First-principles data

compound	symmetry	case	theory	remark	E_vac − EF [eV]
(100) CoUP2 surface	P4/nmm	3.6-Å-thick slab	DFT-LDA	-	4.59
(10-10) AuIr2Y3Mg3 surface	P-62m	12.7-Å-thick slab	optB88-vdW	-	3.10
(010) AuFeSb4 surface	P21/c	9.6-Å-thick slab	HSE	-	4.51
Pd6Ge2Sb	P-62m	(10-10) surface, 12.3 Å film	r²SCAN	-	4.57
(110) RhMnHf2 surface	P4/mmm	6.7-Å-thick slab	optB88-vdW	-	3.97
HfRuSi	Pnma	(010) surface, 8.1 Å film	mBEEF	-	4.54
(010) Ga2Ag7Au2 surface	C2/m	8.0-Å-thick slab	HSE	-	4.29
Au3Zn	P-6m2	(11-20) surface, 7.3 Å film	HSE	-	4.58
Ti6CSb2	Fm-3m	(101) surface, 9.6 Å film	HISS	-	4.06
(001) Mo6WTa5 surface	Immm	20.3-Å-thick slab	r²SCAN	-	4.62
(0001) Rh3Cr surface	P63/mmc	6.3-Å-thick slab	GGA-PBEsol	-	5.29
(110) CuMoTiHf surface	P4mm	6.9-Å-thick slab	r2SCAN+SOC	-	4.35
SrIr2CuGa4	R-3m	(11-20) surface, 8.5 Å film	r²SCAN	-	4.05
(110) GaCoRhHf surface	F-43m	6.5-Å-thick slab	r²SCAN	doubtful	4.22
AlMo	-	film, in (100) orientation,, thickness ≈ 8 Å, Ti substituted for the outermost Al	r²SCAN	-	4.04
(110) GaGe2Sb surface	I-42d	6.3-Å-thick slab	HSE	doubtful	4.77